{"compound": "CsPb2F5", "space_group": "I4/mmm, no. 139", "method": "optB86b-vdW", "calculated bandgap [eV]": 3.7}
{"compound": "CsTaOBrCl3", "space_group": "P1, no. 1", "method": "PBEsol", "calculated bandgap [eV]": 2.4}
{"compound": "In2AlP2As", "space_group": "I-4m2, no. 119", "system": "-1.6% (001) biaxial strain", "method": "M06-SX", "calculated bandgap [eV]": 1.9}
{"compound": "TaRu5", "space_group": "P4/mmm, no. 123", "system": "same cell size and shape as TaCu5", "method": "HSEsol+SOC", "calculated bandgap [eV]": 0.0}
{"compound": "Zn3In2O6", "space_group": "R3m, no. 160", "system": "+1.5% (0001) biaxial strain", "method": "PBEsol", "calculated bandgap [eV]": 0.6, "observed": "unstrained Zn3In2O6 (lamellar, wurtzite-type ZnO slabs interspersed with InO3 lamella, R-3m): band gap 2.6 eV"}
{"compound": "InGa5As6", "space_group": "P-4m2, no. 115", "method": "HSE06", "calculated bandgap [eV]": 1.1}
{"compound": "Ba2AuN", "space_group": "R-3m, no. 166", "method": "LDA", "calculated bandgap [eV]": 0.4}
{"compound": "Sr4PbTe5", "space_group": "I4/mmm, no. 139", "method": "HSE06", "calculated bandgap [eV]": 1.9}